Formula & System & Theory & Remark & Spacing of the (q/q−1) and (q+1/q) charge transition levels, U_eff = ε(q/q−1) − ε(q+1/q), at q = +1 [eV] & Spacing of the (q/q−1) and (q+1/q) charge transition levels, U_eff = ε(q/q−1) − ε(q+1/q), at q = 0 [eV] \\
\hline
interstitial C near the interface of SiO2 on 4H-SiC(11-20) & 0.7 Å into the amorphous SiO2 from interface 2, bonded to 1 C + 1 O at charge +2, bonded to 1 O + 2 Si at charge -2 & HISS & one site in one model; includes a wider rearrangement of the stack; the same calculation in HSE06 missed its lab check & -1.51 & 2.89 \\